Computed values

| Compound | Symmetry | System | Functional | Remark | Magnetic moment per atom [Bohr magnetons per atom] | measured |
|---|---|---|---|---|---|---|
| FePt₂Ni₉ | No. 123 | -1% uniaxial strain along [001] | PBE | - | 0.79 | - |
| CsCl-type CoSi | No. 221 | - | WC | - | 0.24 | - |
| WReS₄ | No. 187 | - | PBEsol | - | 0.03 | - |
| CrFeO₃ | No. 161 | - | LDA+U | - | 0.00 | - |
| L12 FeNi₃ | No. 221 | +1% uniaxial strain along [001] | PBEsol | - | 1.19 | unstrained FeNi3 (Cu3Au type, Pm-3m): saturation moment per atom 1.2 μB (ordered, approximate) |
| CoCuTe3 | C2/m | +2% biaxial strain in the (001) plane | rev-vdW-DF2 | - | 0.14 | - |
| HfCr₃N₄ | No. 221 | - | r²SCAN | not the ground state | 1.10 | - |
| bcc Fe | Im-3m | - | PBE | - | 2.20 | saturation moment per atom 2.22 μB (bulk) |
| VIr₃B₄ | No. 176 | - | PBE | - | 0.21 | - |
| Fe₂PtNi | No. 47 | +1.6% biaxial strain in the (010) plane | WC | - | 1.61 | - |
| Fe₄PtNi₃ | No. 12 | +1% biaxial strain in the (001) plane | PBE | - | 1.63 | - |
| CsTiICl2 | P4/mmm | - | PBEsol | - | 0.40 | - |
| MnFe₃B₄ | No. 6 | -2% biaxial strain in the (001) plane | PBE | - | 0.69 | - |
| CaFeCoBi2 | I-4m2 | - | PBEsol | - | 0.90 | - |
| Gd3WC7 | Cmcm | - | PBE+U | - | 2.00 | - |
| RbMoIn₂F₆ | No. 225 | - | rev-vdW-DF2 | - | 0.30 | - |